Calculated properties

We ran r2SCAN on MgTiVB2N2 (R3m) and found that its formation energy per atom is -1.1 eV/atom.
We ran r2SCAN on the (111) surface of Sc2InS4 (Fd-3m) and found that its E_surf is 0.5 J m⁻².
We ran r²SCAN with the coupling to phonons on YPd3S4 (Pm-3n) (spin-orbit: if heavy) and found that its Sommerfeld coefficient γ (r2SCAN, SOC-corrected where applicable) is 17.41 mJ/(mol K²).
We ran r²SCAN+U on CrRhF6 (R-3) and found that its computed band gap is 2.0 eV.